Calculations on a Be substitutional on Ga (Be_Ga) in cubic ordered Ga0.75Al0.25P (P-43m) (alloy with an ordered atomic arrangement) with hybrid DFT (HSE06) (remark: not checked against measurements) yield a highest thermodynamically stable charge state of 0.00 e and a lowest value of q among the stable charge states of -1 e.
With LAK on r²SCAN geometries, we obtain for an O atom (bonded to 3 Ga; 3.09 Å from the defect) at an O vacancy holding one H (charge -1; as H on metal; the missing O was bonded to 2 In and 1 Zn; nearest metals In at 1.8 Å, In at 1.9 Å, Zn at 2.2 Å, Ga at 3.3 Å and Zn at 3.5 Å) in amorphous InGaZnO4 (cooled at 3 K/ps) (remark: such values missed their lab check; a learned potential made the glass; it may ionize in a larger cell; metals trap two of the electrons, and in HSE06 such forms are almost never as stable as charge +1) a NQCC C_Q for ¹⁷O of 4.89 MHz.
With PBEsol ΔSCF on r²SCAN+rVV10 geometries, we obtain for a C atom (bonded to 3 H and C; one of 3 alike) of intact adsorbed tBuNH2 on hydroxylated m-HfO2(-111) slab with 2.3 singly coordinated and 2.3 bridge-bonded OH groups per nm² of surface (adsorbed at an areal density of 0.76/nm²) (remark: its lab check passed, but had no case like this) a C 1s core-level binding energy (CLBE, from the surface's pre-adsorption vacuum level, aligned to one measured peak) of 290.15 eV.
With hybrid DFT (HSE06), we obtain for a substitutional S dopant (S_C) in cubic carbon (Fd-3m) (charge +1, spin 1/2, about C3v symmetry, nucleus: C with 4 C at 1.53 to 1.54 Å, 3.82 Å from the atom with the most spin, mean of 3 alike) a carbon-13 contact hyperfine coupling of 16.0 MHz, a b(¹³C) (where A∥ = a + 2b) of 1.27 MHz, a Voronoi atomic spin population ρ of 0.011 electrons, a PAW-sphere s spin population of the atom of 0.002 electrons and a site-projected net spin of p character (PAW sphere) of 0.006 electrons.
Calculations on an O atom (bonded to 2 In, 1 Ga and 1 Zn; to 1 In, 1 Ga and 1 Zn without the defect; 3.84 Å from the defect) at an O vacancy (charge 0; the missing O was bonded to 1 In, 1 Ga and 1 Zn; nearest metals In at 1.8 Å, Ga at 2.5 Å, Zn at 2.6 Å, Zn at 2.7 Å and In at 3.3 Å) in amorphous indium gallium zinc oxide with an atomic ratio of In:Ga:Zn = 3:2:1 with DFT (r2SCAN) (remark: not checked against measurements; a learned potential made the glass; it may ionize in a larger cell; with the core hole its sign may differ) yield an initial-state oxygen 1s core-electron binding energy minus its mean value in the film without defects of -0.03 eV and an initial-state contribution to the O 1s binding energy shift, referenced to the same atom with no defect present of 0.11 eV.
With DFT (r2SCAN), we obtain for a Ga atom (bonded to 4 O; 3.26 Å from the defect) at an O vacancy with one H 2.8 Å away (charge -1; as H on metal; the missing O was bonded to 3 In; the metals nearest to the vacant site are In at 1.9 Å, In at 2.0 Å, In at 2.5 Å, In at 3.1 Å and In at 3.2 Å) in amorphous indium gallium zinc oxide with an atomic ratio of In:Ga:Zn = 4:2:3 (remark: such values missed their lab check; a learned potential made the glass; metals trap two of the electrons, and in HSE06 such forms are almost never as stable as charge +1) a ⁷¹Ga NMR quadrupolar coupling parameter C_Q of 9.0 MHz and an asymmetry ηQ of the quadrupole coupling tensor of 0.44.
With PBEsol on rescaled r²SCAN geometries, we obtain for He trapped at a vacancy of Ta in TaN (P-62m) (the lowest of the inequivalent Ta sites, He next to 6 N and 2 Ta) (remark: not checked against measurements) a binding energy Eb between the vacancy and the He interstitial (zero-point vibrations omitted, positive if binding is favourable) of 3.88 eV and an energy released when the vacancy captures an interstitial He atom (positive if exothermic, with r²SCAN zero-point correction) of 3.96 eV.
With r²SCAN+rVV10, we obtain for a slab model of the cubic ZrO2 (111) surface (Fm-3m, free-standing, 5 cation layers) (2 O per face in a 45 Å² surface unit cell, each replaced with 2 F) (remark: not checked against measurements; the film left that phase as it relaxed, and what it became depends on the search) an effective co-ordination number of cation layer 1, counting inwards from each face and averaging the two of 5.5, an effective co-ordination number of cation layer 2, counting inwards from each face and averaging the two of 6.1 and an effective co-ordination number of cation layer 3, counting inwards from each face and averaging the two of 6.2.
Calculations on the band of the antisymmetric deformation of CH3 bonded to Al (4 modes per cell) at the reacting site after the step O-SiMe3* + AlMe3 → O-AlMe2* + SiMe4 (earlier: SiMe3(NMe2) binds at O-H and loses NMe2 as HNMe2) on OH-terminated α-cristobalite SiO2(101) with 4.9 single Si-OH groups per nm² (1.6 nm² surface cell) with DFT (PBEsol) (remark: not checked against measurements; the product may have lower forms) yield an IR band intensity per simulation cell (electric field along the surface normal) of 3.0 km/mol.
Calculations on the Ti-Ca pair (Ti_Al–Ca_Al) in aluminum nitride (most stable configuration of each charge state) with DD-r²SCAN (remark: its two charges lie on unlike sites or axes; not checked against measurements) yield a transition level ε(0/-) measured from the VBM of 4.63 eV, a pressure derivative of the (0/-1) level position above the valence-band maximum of 18 meV/GPa and a pressure dependence of the (0/-1) level depth below EC, d(EC − ET)/dP of 26 meV/GPa.
Calculations on gaseous Te(tBu)Cl (name: (tert-butyl)chlorotellurium) with binary-encounter-Bethe (BEB) theory on Hartree-Fock orbitals with an ωB97M-V threshold (remark: not checked against measurements) yield a peak position of the electron-impact ionization cross section of 68 eV.
Calculations on an O atom (bonded to 3 In; to 4 In without the defect; 2.87 Å from the defect) at interstitial H (charge -1; as a hydroxyl; nearest metals In at 2.6 Å, In at 2.6 Å, In at 2.7 Å, Zn at 2.9 Å and In at 2.9 Å) in amorphous In-Zn-O with In:Zn = 5:1 with LAK on r²SCAN geometries (remark: such values missed their lab check; a learned potential made the glass; it may ionize in a larger cell; metals trap two of the electrons, and in HSE06 such forms are almost never as stable as charge +1; includes a lasting rearrangement of the glass) yield a NQCC C_Q for ¹⁷O of 4.19 MHz.